CsRb$_2$TlNd$_4$Te$_8$ in C2/m, monoclinic by r2SCAN+rVV10 (remark: 4f moments left out) → magnetic moment 0.00 μB per atom
KTe$_2$O$_6$ in C2/m, monoclinic by r2SCAN → magnetic moment 0.00 μB per atom
NaBa4Al2B8O18Cl3 in P42nm by r2SCAN → magnetic moment 0.00 μB per atom
Cs$_2$Cl in P4/nmm, tetragonal by vdW-DF3-opt2 → magnetic moment 0.00 μB per atom